Calculated properties

- TiO2 in P42/mnm, rutile-type structure, in shear on (010) along [001], other stresses relaxed: r2SCAN meta-GGA (remark: past the first instability in r2SCAN) distance between the Ti-O neighbours that the load stretches most (at 24.5% shear strain) 2.056 Å, distance between the Ti-O neighbours that the load stretches most (at 28% shear strain) 2.081 Å, distance between the Ti-O neighbours that the load stretches most (at 31.5% shear strain) 2.115 Å, distance between the Ti-O neighbours that the load stretches most (at 33.4% shear strain) 2.138 Å, distance between the Ti-O neighbours that the load stretches most (at 35% shear strain) 2.159 Å, distance between the Ti-O neighbours that the load stretches most (at 36.8% shear strain) 2.188 Å
- wurtzite aluminum nitride in P63mc, nearest-neighbor Vac_Al–Mg_Al pair, total magnetization (μB): 1 for q = +1, 2 for q = 0, metastable minimum for q = 0: DD-r2SCAN (remark: one charge is never the lowest (negative U); the same atoms are lower as another defect; the spin is unsure; may be a broken-symmetry spin state) mass-weighted displacement ΔQ between the charge states (+1/0) 1.37 amu^½ Å, largest displacement of an atom between the charge states (+1/0) 0.18 Å
- low-cristobalite SiO2(101) (single-silanol coverage: 4.9 nm⁻²), band of the bend of OH bonded to Hf and Si (the higher in wavenumber of 2 such; one mode per cell) at the reacting site after the step O-Hf(C5H5)(OH)2* + H2O → O-Hf(OH)3* + CpH (earlier: HfCp(NMe2)3 binds at O-H and loses NMe2 as HNMe2, then H2O replaces the grafted group's NMe2 with OH, releasing HNMe2 (twice)), simulation cell of 1.6 nm²: r2SCAN+rVV10 (remark: the product may have lower forms) share of the named motion in the band 79 %
- pristine copper (111) substrate, C atom (bonded to 3 H and C; one of 2 alike) of intact adsorbed Et2S, surface concentration Γ = 1.14 nm⁻²: r2SCAN ΔSCF on r2SCAN+rVV10 geometries (remark: its lab check passed, but had no case like this; the hole is probably overscreened in this small cell) core-level C 1s binding energy (from the Fermi level, calibrated to one measured line) 285.46 eV